DFT results

GFN1-xTB (tight binding) run on NbMo2S3Se3 (#156) (remark: doubtful: it relaxed to a cell whose proportions differ from the given one's by over 8%) finished: V/N = 18 Å3/atom
PBEsol+D3(BJ) run on C6H14N2 (#14), biaxial ε∥ = +2.25%, (001) plane finished: computed lowest direct bandgap = 4.285 eV
PBEsol run on Sn3Ge7Pb6 (R3m) finished: E_f = 0.2 eV/atom
Stillinger-Weber (force field) run on Hg3Cd5S7Se (P3m1) finished: lowest zone-center optical phonon frequency (negative if imaginary) = 25.99 cm^-1
r2SCAN+D3(BJ) run on WSSe (#6), uniaxial [001] strain of +1.5% finished: V/N = 20 Å3/atom
M06-SX run on Ta5CoSi2 (P-4m2) finished: electronic density of states near the Fermi level (within about 0.2 eV) = 0.333 states/eV per atom
MS-B86bl run on CdHgSSe (P3m1) finished: E_f = -0.3 eV/atom
r²SCAN run on CaPdP (#194), biaxial ε∥ = +1%, (10-10) plane finished: V/N = 20 Å3/atom
r²SCAN run on Ga3BAs4 (#156) finished: E_f = -0.2 eV/atom
HSE06 run on BeAs2 (#15), biaxial ε∥ = -1.6%, (001) plane finished: V/N = 18 Å3/atom
HSE12 run on PtN2O2 (#166) finished: computed lowest direct bandgap = 4.443 eV
HSE06 run on TiW6Al (#166) finished: computed band-gap energy = 0.0 eV